Q: What does r2SCAN give for the (01-1) face of Sc<sub>8</sub>La<sub>8</sub>SbAsSe<sub>12</sub>S<sub>8</sub>Br<sub>2</sub> (P1, no. 1)?
A: The specific surface energy is 0.63 J/m².